- ZrGeSi4N8 (I-4): PBE (remark: doubtful) harmonic mean of the directional hole effective masses 2.179 mₑ
- Y2Ni2BiSb (R3m): LAK harmonic mean of the directional hole effective masses 0.223 mₑ
- ScYSi2O7 (C2), keeping the ScInSi2O7 lattice: PBE harmonic mean of the directional hole effective masses 2.998 mₑ
- GaY5N6 (Cm): PBE harmonic mean of the directional hole effective masses 0.434 mₑ
- CaMg2Sb2 (P-3m1), +2.4% uniaxial strain along [1-100]: PBE harmonic mean of the directional hole effective masses 0.204 mₑ, ΔE vs. the undeformed cell 3.297 meV/atom, uniaxial normal stress (compression negative) 1.535 GPa
- Au2BiAsO8 (C2), uniaxially strained by +3% along [100]: GLLB-SC (remark: doubtful) harmonic mean of the directional hole effective masses 4.550 mₑ
- ordered CuIn0.5Ga0.5O2 (C2/m), uniaxially strained by -1% along [001]: LDA (remark: doubtful) harmonic mean of the directional hole effective masses 2.311 mₑ
- wurtzite GaP (P6_3mc), -1% (0001) biaxial strain: TASK harmonic mean of the directional hole effective masses 0.302 mₑ; vs measured: unstrained GaP (zincblende, F-43m): hole mass = 0.5 m_e (300 K)
- monoclinic LaTaO4: MS2 harmonic mean of the directional hole effective masses 2.002 mₑ
- GeSe, sheet: WC harmonic mean of the directional hole effective masses 0.111 mₑ
- elpasolite Cs2LiYCl6: LDA (remark: doubtful) harmonic mean of the directional hole effective masses 1.463 mₑ
- Hf2S3Se (P3m1): LDA harmonic mean of the directional hole effective masses 0.281 mₑ
- ordered Hf0.75Zr0.25O2 (Pmm2): r²SCAN (remark: doubtful) harmonic mean of the directional hole effective masses 1.280 mₑ
- AgTaO3 (Pm-3m): LDA harmonic mean of the directional hole effective masses 1.587 mₑ
- Sc2AlN3 (R3), on the lattice of Ga2AlN3: PBEsol harmonic mean of the directional hole effective masses 1.891 mₑ
- CrO3 (Ama2), +0.8% (010) biaxial strain: LDA (remark: doubtful) harmonic mean of the directional hole effective masses 2.471 mₑ